DFT results

formula & system & theory & remark & O-H bond length (charge state +3) [Å] & harmonic O-H stretch wavenumber (charge state +3) [cm-1] & anharmonic O-H stretch wavenumber (charge state +3) [cm-1] & harmonic O-D stretch wavenumber (charge state +3) [cm-1] & anharmonic O-D stretch wavenumber (charge state +3) [cm-1] \\
\hline
V_O with added H near the a-SiO₂/a-InGaZnO₄ interface & distance from interface 1 into the amorphous SiO₂: 1.6 Å & r²SCAN & one site in one model; the passivant doesn't stay bonded at the defect; this method missed its lab check & 0.969 & 3696 & 3516 & 2691 & 2595 \\